Calculated properties

Compound & System & Method & Remark & Result \\
\hline
non-crystalline Ga2O3 & Ga atom (neighbours O at 1.93, 1.98, 2.02 and 2.03 Å; nearest metal Ga at 2.72 Å; 1.66 Å from the defect) with the most spin in its sphere at an O vacancy (charge +1; the missing O was bonded to 3 Ga; nearest metals Ga at 1.7 Å, Ga at 1.7 Å, Ga at 2.5 Å, Ga at 3.1 Å and Ga at 3.1 Å) & r²SCAN & a learned potential made the glass; this form is never the stable one in HSE06 & spin-up minus spin-down s-electron count in the atomic PAW sphere 0.106 electrons; p-projected spin density integrated over the atomic PAW sphere 0.078 electrons; nd↑ − nd↓ in the atom's PAW sphere 0.012 electrons \\
a-Ga-Zn-O (cation ratio Ga:Zn = 1:1) & Zn atom (neighbours O at 1.93, 1.98, 1.99, 2.30 and 2.37 Å; H at 1.68 Å; nearest metal Zn at 3.00 Å; 1.68 Å from the defect) at interstitial H (charge 0; as H on metal; nearest metals Zn at 1.7 Å, Zn at 2.4 Å, Ga at 2.6 Å, Zn at 2.9 Å and Ga at 3.0 Å) & LAK on r²SCAN geometries & a learned potential made the glass; this form is never the stable one in HSE06 & spin-up minus spin-down s-electron count in the atomic PAW sphere -0.012 electrons; p-projected spin density integrated over the atomic PAW sphere 0.004 electrons; nd↑ − nd↓ in the atom's PAW sphere 0.112 electrons \\
non-crystalline In–Ga–Zn oxide with [In]:[Ga]:[Zn] = 1:3:2 & Zn atom (neighbours O at 1.96, 2.04, 2.13, 2.19 and 2.29 Å; nearest metal Zn at 2.77 Å; 4.29 Å from the defect) at interstitial H (charge 0; as H on metal; nearest metals Zn at 1.7 Å, Ga at 2.8 Å, Ga at 2.8 Å, Zn at 3.0 Å and Zn at 3.1 Å) & HSE06 on r²SCAN geometries & a learned potential made the glass; the structure isn't a minimum in HSE06; this form is never the stable one in HSE06 & spin-up minus spin-down s-electron count in the atomic PAW sphere 0.000 electrons; p-projected spin density integrated over the atomic PAW sphere 0.002 electrons; nd↑ − nd↓ in the atom's PAW sphere 0.004 electrons \\
amorphous InGaZnO4 (cooled at 3 K/ps) & Ga atom (neighbours O at 1.87, 1.88 and 1.97 Å; nearest metal Zn at 3.06 Å; 1.84 Å from the defect) with the most spin in its sphere at an O vacancy (charge +1; the missing O was bonded to 1 In, 1 Ga and 2 Zn; nearest metals Ga at 1.8 Å, Zn at 1.9 Å, In at 2.5 Å, Zn at 2.8 Å and Ga at 3.6 Å) & HSE06 on r²SCAN geometries & a learned potential made the glass; it may ionize in a larger cell; this form is never the stable one in HSE06 & spin-up minus spin-down s-electron count in the atomic PAW sphere 0.133 electrons; p-projected spin density integrated over the atomic PAW sphere 0.087 electrons; nd↑ − nd↓ in the atom's PAW sphere 0.010 electrons \\
a-Ga-Zn-O (cation ratio Ga:Zn = 2:1) & O atom (neighbours Ga at 1.87 Å (which has 4 O), Zn at 1.97 Å (2 O), Zn at 1.99 Å (4 O), Zn at 2.17 Å (4 O); 2.87 Å from the defect) at an O vacancy (charge +1; the missing O was bonded to 1 Ga and 2 Zn; nearest metals Zn at 1.5 Å, Ga at 2.0 Å, Zn at 2.8 Å, Ga at 3.0 Å and Zn at 3.1 Å) & LAK on r²SCAN geometries & a learned potential made the glass; this form is never the stable one in HSE06 & spin-up minus spin-down s-electron count in the atomic PAW sphere 0.007 electrons; p-projected spin density integrated over the atomic PAW sphere 0.057 electrons \\
a-In-Ga-O (cation ratio In:Ga = 1:5) & Ga atom (neighbours O at 1.86, 1.89 and 1.94 Å; nearest metal In at 2.99 Å; 2.01 Å from the defect) with the most spin in its sphere at an O vacancy holding one H (charge 0; as H on metal; the missing O was bonded to 1 In and 2 Ga; nearest metals Ga at 1.8 Å, Ga at 2.0 Å, In at 2.1 Å, Ga at 3.6 Å and Ga at 3.6 Å) & HSE06 on r²SCAN geometries & a learned potential made the glass; it may ionize in a larger cell; this form is never the stable one in HSE06 & spin-up minus spin-down s-electron count in the atomic PAW sphere 0.203 electrons; p-projected spin density integrated over the atomic PAW sphere 0.124 electrons; nd↑ − nd↓ in the atom's PAW sphere 0.003 electrons \\
a-Ga-Zn-O (cation ratio Ga:Zn = 1:5) & Zn atom (neighbours O at 1.92, 2.01, 2.04 and 2.05 Å; nearest metal Ga at 2.81 Å; 2.71 Å from the defect) at an O vacancy holding one H (charge 0; as H on metal; the missing O was bonded to 1 Ga and 2 Zn; nearest metals Zn at 1.8 Å, Zn at 2.1 Å, Zn at 2.7 Å, Zn at 2.8 Å and Ga at 2.8 Å) & HSE06 on r²SCAN geometries & a learned potential made the glass; the structure isn't a minimum in HSE06; this form is never the stable one in HSE06 & spin-up minus spin-down s-electron count in the atomic PAW sphere 0.002 electrons; p-projected spin density integrated over the atomic PAW sphere 0.001 electrons; nd↑ − nd↓ in the atom's PAW sphere 0.002 electrons \\
non-crystalline In–Ga–Zn oxide with [In]:[Ga]:[Zn] = 5:1:6 & Zn atom (neighbours O at 1.89, 1.96 and 2.06 Å; H at 1.63 Å; nearest metal Zn at 2.79 Å; 1.63 Å from the defect) at interstitial H (charge 0; as H on metal; nearest metals Zn at 1.6 Å, Zn at 1.8 Å, Zn at 2.4 Å, Zn at 3.2 Å and Zn at 3.3 Å) & LAK on r²SCAN geometries & a learned potential made the glass; the structure isn't a minimum in HSE06; this form is never the stable one in HSE06 & spin-up minus spin-down s-electron count in the atomic PAW sphere 0.007 electrons; p-projected spin density integrated over the atomic PAW sphere 0.024 electrons; nd↑ − nd↓ in the atom's PAW sphere 0.024 electrons \\
amorphous In-Ga-Zn oxide (In:Ga:Zn = 1:1:2) & H atom (neighbours Zn at 1.64 Å (which has 3 O), Zn at 1.84 Å (4 O); nearest O at 2.31 and 2.56 Å) at an O vacancy holding one H (charge 0; as H on metal; the missing O was bonded to 1 In, 1 Ga and 2 Zn; nearest metals In at 2.0 Å, In at 2.0 Å, Zn at 2.1 Å, Ga at 2.6 Å and Zn at 3.3 Å) & HSE06 on r²SCAN geometries & a learned potential made the glass; it may ionize in a larger cell; this form is never the stable one in HSE06 & spin-up minus spin-down s-electron count in the atomic PAW sphere 0.003 electrons \\
a-In-Ga-O (cation ratio In:Ga = 2:1) & In atom (neighbours O at 2.09, 2.10, 2.10, 2.18 and 2.24 Å; nearest metal Ga at 3.06 Å; 2.33 Å from the defect) at an O vacancy (charge +1; the missing O was bonded to 3 In; nearest metals In at 1.9 Å, In at 2.1 Å, In at 2.3 Å, In at 3.4 Å and In at 3.4 Å) & r²SCAN & a learned potential made the glass; this form is never the stable one in HSE06 & spin-up minus spin-down s-electron count in the atomic PAW sphere 0.003 electrons; p-projected spin density integrated over the atomic PAW sphere 0.000 electrons; nd↑ − nd↓ in the atom's PAW sphere 0.001 electrons \\
non-crystalline In–Ga–Zn oxide with [In]:[Ga]:[Zn] = 2:1:1 & O atom (neighbours Zn at 1.97 Å (which has 4 O), In at 2.26 Å (5 O), In at 2.26 Å (4 O), In at 2.27 Å (6 O); 3.41 Å from the defect) at an O vacancy (charge +1; the missing O was bonded to 2 In and 1 Ga; nearest metals In at 1.9 Å, Ga at 2.2 Å, In at 2.2 Å, Zn at 3.8 Å and In at 3.9 Å) & HSE06 on r²SCAN geometries & a learned potential made the glass; this form is never the stable one in HSE06 & spin-up minus spin-down s-electron count in the atomic PAW sphere 0.003 electrons; p-projected spin density integrated over the atomic PAW sphere 0.049 electrons \\
amorphous In-Ga-Zn oxide (In:Ga:Zn = 1:1:4) & O atom (neighbours Ga at 1.82 Å (which has 4 O), Zn at 1.96 Å (3 O), In at 2.15 Å (5 O); 2.82 Å from the defect) at interstitial H (charge 0; as H on metal; nearest metals Zn at 1.7 Å, Zn at 1.7 Å, Zn at 3.3 Å, Ga at 3.4 Å and In at 3.5 Å) & r²SCAN & a learned potential made the glass; the structure isn't a minimum in HSE06; this form is never the stable one in HSE06 & spin-up minus spin-down s-electron count in the atomic PAW sphere 0.001 electrons; p-projected spin density integrated over the atomic PAW sphere 0.053 electrons \\